Simulation summary

Within PBEsol, Rh adatom (single) on Rh(111), top layer Rh_3Cu in composition (remark: the added element's arrangement is assumed) is found to have a distance to the nearest Rh atom (at the easiest hop's saddle) of 2.36 Å, a height above the clean surface's outermost atom (at the easiest hop's saddle) of 1.73 Å, a Bader charge (at the easiest hop's saddle) of -0.04 e and a magnitude of its Hirshfeld spin moment (at the easiest hop's saddle) of 0.11 μB. Within r2SCAN+rVV10, an isolated Co adatom on a pseudomorphic Rh monolayer on Ru(0001) (remark: the added element's arrangement is assumed) is found to have a distance to the nearest Rh atom (at its lowest site) of 2.43 Å, a height above the clean surface's outermost atom (at its lowest site) of 1.85 Å, a Bader charge (at its lowest site) of 0.36 e, a magnitude of its Hirshfeld spin moment (at its lowest site) of 2.31 μB and an energy in the hcp hollow less that in the fcc hollow of -0.034 eV.